Calculated properties

formula; symmetry; case; functional; remark; electron effective mass [m_e]
monoclinic Ag2MgSiSeTe3; Cm; -; TASK; doubtful; 0.24
hexagonal CsPbCO3H; P-6m2; under 1.5 GPa; r²SCAN; -; 0.18
triclinic C4Cl4S3; P-1; -; HSE06+D3; -; 1.66
monoclinic InGaAl3Sb5; Cm; biaxial ε∥ = -0.8%, (001) plane; r²SCAN; doubtful; 0.17
monoclinic InSeF; C2/m; -; SCAN+rVV10; -; 0.24
InSiO3; P-31m; -3% uniaxial strain along [1-100], other dimensions held; r²SCAN; -; 0.37
KInBr3; R3; -; r²SCAN; -; 0.48
orthorhombic C4H16Cl6N2Pt; Immm; [100] axis strained uniaxially by -2.4%; mBEEF; doubtful; 1.59
tetragonal BeAg2F4; I-42m; -; r²SCAN; -; 0.58
C5H6IN3O2; P212121; at 1 GPa; HSE06+D3(BJ); -; 7.01
monoclinic FePTe; P2_1/c; -; r²SCAN; doubtful; 1.20
rhombohedral InBiSe2; R3m; -; HSE06; -; 0.24
monoclinic Nb2Sn3S10; C2/m; -; rVV10; -; 0.62
triclinic C9H5N; P-1; under 1 GPa; rVV10; doubtful; 2.40
monoclinic C6H18Br2N2Pd; C2/m; -; r2SCAN+rVV10; doubtful; 0.73
tetragonal CsKNa2Zn4P4; I4mm; -; N12; -; 0.15
2H-BaNiO3; P6_3/mmc; -; PBEsol+U; doubtful; 1.42
triclinic CaMgO4; P-1; P-1 atomic arrangement with 58% mixed pairs; r²SCAN; doubtful; 2.22
trigonal PbCdZn2Se4; P3m1; -; vdW-DF-cx; -; 0.74
CdZn3S3Se; P3m1; -; LDA; -; 0.13
triclinic C34H20F4O2; P-1; under 4.5 GPa; r2SCAN+D3(BJ); doubtful; 2.00
Li2ZnGeS4; I-42m; -; PBEsol; doubtful; 0.27
orthorhombic InAl3P3Sb; Pmm2; under uniaxial strain of +2% in the [001] direction, other dimensions fixed; LDA; doubtful; 0.17
tetragonal AgAuZnSiS4; I-4; +2% (001) biaxial strain, out-of-plane dimension fixed; r²SCAN; -; 0.19